Simulation summary

With rev-vdW-DF2//r2SCAN+rVV10, we obtain for the reaction C6H6N* + H2O → aniline + OH* at a full inhibitor layer of aniline (bound by aniline + OH* → C6H6N* + H2O; 2.7 per nm²) on OH-terminated amorphous TiO2 (4.1 OH nm⁻²) (cell footprint 1.46 nm²) (remark: r2SCAN+rVV10 missed its lab check on layers' densities and losses; one patch of a glass that a learned potential made) a reaction energy from the separated reactants to the adsorbed products of -0.94 eV, an E(separated products) − E(separated reactants) of -0.18 eV and a desorption energy of the gaseous by-product of 0.76 eV. Calculations on a metal with a share of the trapped electrons at an O vacancy (charge 0) in amorphous In2O3 (a-In2O3) with HSE06 on r2SCAN geometries (remark: such values missed their lab check, which had only other elements; a learned potential made the glass; most sites may ionize in a larger cell; some sites aren't minima in HSE06; some sites include a lasting rearrangement of the glass) yield a ¹¹⁵In C_Q magnitude (mean of 21 In sites) of 217 MHz, a min. absolute ¹¹⁵In QCC (C_Q, 21 In sites) of 86 MHz, a highest absolute value of C_Q(¹¹⁵In) across 21 sites occupied by indium of 406 MHz, a SD (1σ) of abs(C_Q) for ¹¹⁵In over 21 In sites of 73 MHz, an average absolute ¹¹⁵In quadrupole coupling constant C_Q for the 4 sites where In is bonded to 3 O of 280 MHz and an average absolute ¹¹⁵In quadrupole coupling constant C_Q for the 11 sites where In is bonded to 4 O of 200 MHz. With r2SCAN with spin–orbit coupling + Boltzmann transport with a constant mean free path, we obtain for β-YAl3 in #166 (geometry optimized at the r²SCAN level) (remark: the same calculation in r2SCAN missed its lab check; the mean Hall coefficient's sign depends on the scattering that is assumed) an ordinary Hall coefficient R0 at 295 K in a weak field parallel to a (negative for electron-like carriers) of 3.07 ×10⁻¹⁰ m³/C, an ordinary weak-field Hall coefficient at 295 K with the field along the c axis (negative for electron-like carriers) of -5.79 ×10⁻¹⁰ m³/C and a direction-averaged ordinary low-field Hall coefficient RH at 295 K (negative for electrons) of 0.119 ×10⁻¹⁰ m³/C. With HISS, we obtain for the Al–vacancy complex (Al_Ga–V_O) in monoclinic InGaZnO4 in #10 (cation-ordered structure, O site coordinated by 1 Ga + 3 In (mean distance 2.15 Å), total magnetic moment 0 μB for q = +2 and 1 μB for q = +1) (remark: one charge is never the lowest (negative U); the pair isn't bound at some charges; from an extrapolated curve; such barriers missed their lab check, and real ones can be far lower) a classical electron-capture energy barrier from the crossing of the configuration-coordinate curves, initial charge +2 of 0.07 eV, a Marcus-theory energy barrier to electron capture, initial charge +2 of 0.09 eV and a Marcus barrier for hole capture in charge state +1 of 1.55 eV.